| Compound | Space group | Theory | Remark | ΔE_f [eV per atom] |
|---|---|---|---|---|
| HfTi₃C₂N₂ | No. 139 | r2SCAN+D3(BJ) | - | -1.54 |
| SrCaSn2Te3S | Pm | HSE06 | - | -1.07 |
| CaBi₂O₆ | No. 162 | r2SCAN+rVV10 | doubtful: it includes the strain energy of another functional's geometry | -1.55 |
| PdNiIn | No. 129 | SevenNet-l3i5 (machine-learned potential) | - | -0.23 |